Calculated properties

With r2SCAN+rVV10, we obtain for elpasolite cesium sodium scandium chloride a volume per atom of 28.2 Å3/atom.
With r2SCAN, we obtain for PtGeSe (space group P213) a calculated VBM–CBM gap of 0.81 eV.